formula; symmetry; system; theory; E − E_rutile [meV per atom]
MgH2; Imma; started as C2/m; DFT (PBE); 109.8